First-principles data

formula	space group	method	result
InB5P6	Cm, monoclinic	PBE	electronic DOS in a window of about ±0.4 eV centered on the Fermi energy 0.099 states/eV per atom
HfVS4	Pc, monoclinic	PBE	electronic DOS in a window of about ±0.4 eV centered on the Fermi energy 0.292 states/eV per atom; spin polarisation in the vicinity of the Fermi level 85.57 %; largest local spin magnetic moment μ_spin 1.174 Bohr magnetons
MoPt2Si3	Pmc21	PBEsol	electronic DOS in a window of about ±0.4 eV centered on the Fermi energy 0.214 states/eV per atom
palladium(II) selenide	P42/m, tetragonal	rSCAN	electronic DOS in a window of about ±0.4 eV centered on the Fermi energy 0.180 states/eV per atom